First-principles data

According to DFT (PBEsol), BaCaAuP (F-43m, No. 216) (remark: doubtful) has a mean electronic relative permittivity of 24.11 and a long-wavelength refractive index (mean over directions) of 4.910.
According to DFT (PBEsol), Ag2GaBSe2S2 (C2, No. 5) has a mean electronic relative permittivity of 8.769 and a long-wavelength refractive index (mean over directions) of 2.961.
At the DFT-LDA level, BiGaSO6 (P312) shows a mean electronic relative permittivity of 5.181, a long-wavelength refractive index (mean over directions) of 2.276 and a birefringence (extraordinary less ordinary index) of 0.073.
At the r2SCAN meta-GGA level, ordered KSn0.5Ge0.5Br3 (R3, No. 146) (in the Ag2SnGeBr6 lattice) (remark: doubtful: this method may have relaxed the cell to another structure than the given one) shows a mean electronic relative permittivity of 5.177.
According to DFT (PBEsol), ordered Al1.5Ga0.5S2Te (Cm, No. 8) has a mean electronic relative permittivity of 6.215 and a long-wavelength refractive index (mean over directions) of 2.493.
According to r2SCAN meta-GGA, Ba2CdCaSe4 (P2/m, No. 10) (in the Ba2SrCaSe4 lattice) has a mean electronic relative permittivity of 5.819 and a long-wavelength refractive index (mean over directions) of 2.412.
According to AK13, KTl2TaO4 (Cm, No. 8) (-0.5% (001) biaxial strain) has a mean electronic relative permittivity of 3.482 and a long-wavelength refractive index (mean over directions) of 1.866.
At the DFT (PBEsol) level, ordered In0.75Al0.25P0.75As0.25 (Cm, No. 8) (remark: doubtful) shows a mean electronic relative permittivity of 10.97 and a long-wavelength refractive index (mean over directions) of 3.312.
At the DFT (PBEsol) level, Mg2Si2P3Bi (C2, No. 5) (remark: doubtful) shows a mean electronic relative permittivity of 11.46 and a long-wavelength refractive index (mean over directions) of 3.386.
According to r²SCAN+D3(BJ)-ATM, HfO2 (Pca21) has a mean electronic relative permittivity of 4.700 and a long-wavelength refractive index (mean over directions) of 2.168. Experiment gives HfO2 (phase not stated) an electronic permittivity of 4 (from refractive index squared) and a refractive index of 1.95 (infrared).
According to r²SCAN+D3(BJ)-ATM, KNaLi2Be4P4 (C2/m) has a mean electronic relative permittivity of 7.000 and a long-wavelength refractive index (mean over directions) of 2.646.
According to DFT (PBEsol), CaMgC4 (Cmmm, No. 65) has a mean electronic relative permittivity of 4.000 and a long-wavelength refractive index (mean over directions) of 2.000.
At the r2SCAN meta-GGA level, Cs3Br2Cl (Cmcm, No. 63) shows a mean electronic relative permittivity of 2.421 and a long-wavelength refractive index (mean over directions) of 1.556.
At the EV93 level, Ba2Sb2O7 (Imma, No. 74) shows a mean electronic relative permittivity of 4.060 and a long-wavelength refractive index (mean over directions) of 2.015.
According to DFT (PBEsol), ordered LiBaP0.5As0.5 (P-6m2, No. 187) (remark: doubtful) has a mean electronic relative permittivity of 9.511 and a long-wavelength refractive index (mean over directions) of 3.084.
At the r²SCAN+D3(BJ)-ATM level, NaScAg2Cl6 (R3, No. 146) (+0.75% (0001) biaxial strain) shows a mean electronic relative permittivity of 3.412, a long-wavelength refractive index (mean over directions) of 1.847 and a birefringence (extraordinary less ordinary index) of -0.047.